DFT results

When Sc6Al2ON [Fm-3m] is calculated with r2SCAN, the shear modulus is 86.3 GPa, the Young's modulus is 206 GPa, the Poisson ratio is 0.19, the density is 3.48 g/cm³, the hydrostatic bulk modulus is 112 GPa and the universal anisotropy index is 0.00.
When CaAgBiF6 [P42nm] is calculated with r2SCAN, the electron density of states mass is 5.7 m_e, the effective density of conduction states at 300 K is 3.4e+20 per cm³, the distance to the next conduction band is 0.00 eV, the hole mass is 12 m_e, the hole density of states mass is 21 m_e and the effective density of valence states at 300 K is 2.4e+21 per cm³.